Calculated properties

crystal	symmetry	method	remark	formation energy referenced to the C2/m phases of Na5ReO6 and Li5ReO6 [meV/atom]
Na3Li2ReO6	C2	PBE0	doubtful: it includes the strain energy of another functional's geometry	25.00